{"formula": "Ge4 S1 Se2 Te1", "sg": "Pm", "case": "[010] axis strained by +4.5%, remaining dimensions unchanged", "xc": "LDA", "electron effective mass m* [m_e]": 0.23}
{"formula": "La3 N3 O4 Ti2", "sg": "I4̄m2", "case": "at p = 12 GPa", "xc": "LDA", "electron effective mass m* [m_e]": 0.36}
{"formula": "CsRbBr8", "sg": "Pc", "xc": "LDA", "remark": "doubtful", "electron effective mass m* [m_e]": 2.29}
{"formula": "anhydrite II (CaSO₄)", "case": "+0.5% biaxial strain parallel to (100)", "xc": "r2SCAN+rVV10", "electron effective mass m* [m_e]": 0.52}
{"formula": "Al2 As3 Ga2 P1", "sg": "Cm", "xc": "r2SCAN", "electron effective mass m* [m_e]": 0.12}
{"formula": "NaLaZr2O6", "sg": "Pmma", "case": "Pmma order with 67% unlike pairs", "xc": "LDA", "remark": "doubtful", "electron effective mass m* [m_e]": 0.73}
{"formula": "In2 Mg2 O5", "sg": "P6₃/mmc", "xc": "rSCAN", "electron effective mass m* [m_e]": 0.27}
{"formula": "ordered WSe₀.₂₅Te₁.₇₅", "sg": "P3m1", "xc": "GLLB-SC", "electron effective mass m* [m_e]": 0.50}
{"formula": "WMoO6", "sg": "Cmmm", "xc": "PBEsol", "remark": "doubtful: the gap is so narrow that the bands may be inverted", "electron effective mass m* [m_e]": 0.22}
{"formula": "Na2YTe2F", "sg": "Cmmm", "xc": "WC", "electron effective mass m* [m_e]": 0.32}
{"formula": "Ba1 Cd2 P2", "sg": "P3̄m1", "xc": "LDA", "electron effective mass m* [m_e]": 0.14}
{"formula": "I1 S1 Sb1", "sg": "Pnma", "case": "shear strain of +1.5% between the [010] and [100] directions", "xc": "r2SCAN+rVV10", "remark": "doubtful: differences from other cells or methods may come from unequal k-meshes, smearings or other settings", "electron effective mass m* [m_e]": 0.33}
{"formula": "Ag1 Br4 Sc1", "sg": "P2/m", "case": "uniaxial strain ε = -2.4% along [001]", "xc": "PBE+D3(BJ)", "remark": "doubtful", "electron effective mass m* [m_e]": 1.54}
{"formula": "Ca2 I1 Sb1", "sg": "P3m1", "xc": "PBE", "electron effective mass m* [m_e]": 0.68}
{"formula": "Hf1 O8 Sn3", "sg": "C222", "case": "using the HfTi₃O₈ cell parameters", "xc": "PBEsol", "electron effective mass m* [m_e]": 0.37}
{"formula": "Mg3 Se1 Te2", "sg": "Imm2", "xc": "TPSS", "electron effective mass m* [m_e]": 0.19}
{"formula": "MgCd2Zn2S5", "sg": "R3m", "case": "at 6 GPa", "xc": "WC", "electron effective mass m* [m_e]": 0.18}
{"formula": "O6 Sr2 Te1 Zn1", "sg": "C2/m", "case": "+1.5% biaxial strain parallel to (001)", "xc": "PBE+D3", "electron effective mass m* [m_e]": 0.38}
{"formula": "HfWO5", "sg": "I4mm", "xc": "PBE", "electron effective mass m* [m_e]": 0.43}
{"formula": "Ge2 Nb1 O8 Sc1", "sg": "I4̄", "case": "uniaxial strain ε = +2% along [001]", "xc": "PBEsol", "remark": "doubtful", "electron effective mass m* [m_e]": 1.76}
{"formula": "Cl6 Sn1 Tl2", "sg": "Fm3̄m", "case": "+0.8% biaxial strain parallel to (110)", "xc": "PBE", "electron effective mass m* [m_e]": 0.56}
{"formula": "LaY2GaO6", "sg": "P3m1", "xc": "PBE", "electron effective mass m* [m_e]": 0.65}
{"formula": "H6 La1 O6 Y1", "sg": "P6̄", "case": "+2.4% equibiaxial strain in (0001), other strain components zero", "xc": "PBEsol", "electron effective mass m* [m_e]": 0.55}
{"formula": "Ga1 O6 Sr2 Ta1", "sg": "I4/m", "case": "+1% equibiaxial strain in (001), other strain components zero", "xc": "PBE", "electron effective mass m* [m_e]": 1.41}